crystal, space group, case, method, remark, result
Ta4N5, No. 87, 600 K, r²SCAN, "metallic, and in good metals electrons carry most of the heat; by r2SCAN, their part is 9.4 W/(m K) at 300 K; the lattice part leaves out scattering by electrons, so may be too high", lattice thermal conductivity (a) 6.4 W/(m K); lattice thermal conductivity (b) 6.4 W/(m K); lattice thermal conductivity (c) 9.5 W/(m K)
B4TeO8, C2/c, at 300 K, r²SCAN, -, lattice thermal conductivity 9.7 W/(m K); isotopically pure lattice thermal conductivity 9.9 W/(m K); lattice thermal conductivity in 100 nm grains 6.3 W/(m K); lattice thermal diffusivity 3.9 mm²/s; isochoric heat capacity 2.49 MJ/(m³ K); heat capacity weighted anharmonic linewidth percent of frequency 1.0
ordered In0.5Al0.5N, No. 33, 600 K, r²SCAN, -, lattice thermal conductivity 20 W/(m K); isotopically pure lattice thermal conductivity 20 W/(m K); lattice thermal conductivity in 100 nm grains 7.7 W/(m K); lattice thermal diffusivity 6.8 mm²/s; isochoric heat capacity 2.93 MJ/(m³ K); heat capacity weighted anharmonic linewidth percent of frequency 0.98
otavite (cadmium carbonate), No. 167, 600 K, r²SCAN, -, lattice thermal conductivity 2.2 W/(m K); isotopically pure lattice thermal conductivity 2.2 W/(m K); lattice thermal conductivity in 100 nm grains 1.9 W/(m K); lattice thermal diffusivity 0.72 mm²/s; isochoric heat capacity 3.00 MJ/(m³ K); heat capacity weighted anharmonic linewidth percent of frequency 5.7